Task: estimate the r2SCAN result for a neutral vacant nitrogen site in MnScN (P4/mmm).
Answer: change of the net moment by a vacancy -0.29 μB

Q: What does r2SCAN give for a neutral vacant oxygen site in Th2Ir2O7 (Fd-3m)?
A: The change of the net moment by a vacancy is 0.00 μB.

Task: estimate the r2SCAN result for a neutral N vacancy in Li13Zn11N12 (P1).
Answer: change of the net moment by a vacancy 0.00 μB

Q: What does r2SCAN+rVV10 give for a neutral vacant barium site in Ba2PdH4 (P21/c)?
A: The change of the net moment by a vacancy is 0.00 μB.

Q: What does r2SCAN+U give for a neutral vacant oxygen site in Co2ScAl3O8 (R-3m)?
A: The change of the net moment by a vacancy is 0.00 μB.

Task: estimate the r2SCAN result for a neutral vacant gallium site in Li2GaAlO4 (R-3m).
Answer: change of the net moment by a vacancy 3 μB

Task: estimate the r2SCAN result for a neutral N vacancy in NiWN2 (P63/mmc).
Answer: change of the net moment by a vacancy 0.75 μB

Task: estimate the r2SCAN result for a neutral vacant nitrogen site in HfTi2Sn3B2O9N2 (P312).
Answer: change of the net moment by a vacancy 1 μB

Task: estimate the r2SCAN result for a neutral O vacancy in NaBe2BO4 (I-42m).
Answer: change of the net moment by a vacancy 0.00 μB

Q: What does r2SCAN give for a neutral vacant tellurium site in Li2Sr2Mg2SiTe3 (Pm)?
A: The change of the net moment by a vacancy is 0.00 μB.

Task: estimate the r2SCAN result for a neutral vacant nitrogen site in Zr5Nb3N8 (Im-3m).
Answer: change of the net moment by a vacancy 0.00 μB

Task: estimate the r2SCAN result for a neutral Fe vacancy in WFeAl2Si2 (F222).
Answer: change of the net moment by a vacancy 0.00 μB

Q: What does r2SCAN+rVV10 give for a neutral vacant indium site in CdInAsTe (R3m)?
A: The change of the net moment by a vacancy is 0.00 μB.

Task: estimate the r2SCAN result for a neutral O vacancy in Gd2Hf2O7 (Fd-3m).
Answer: change of the net moment by a vacancy 0.00 μB

Q: What does r2SCAN+rVV10 give for a neutral Ag vacancy in Cs12Ag5CuGeTa5Te5S19 (P1)?
A: The change of the net moment by a vacancy is 1 μB.

Task: estimate the r2SCAN result for a neutral vacant aluminum site in Hf3AlC2 MAX phase.
Answer: change of the net moment by a vacancy 0.00 μB